compound  space group  case  theory  result
intermetallic MgYGaSn  Pmmm  -  MACE-MPA-0 (machine-learned potential)  Hill shear modulus 34.85 GPa; E_Hill 86.87 GPa; ν (Hill average) 0.246; polycrystalline longitudinal elastic wave velocity v_l 4.335 km s⁻¹; v_t (polycrystal) 2.515 km s⁻¹; Debye temperature from elastic constants 293.3 K
In3AlSe6  R3  -0.75% biaxial strain in the (0001) plane  PBEsol  V/N 23.9 Å3/atom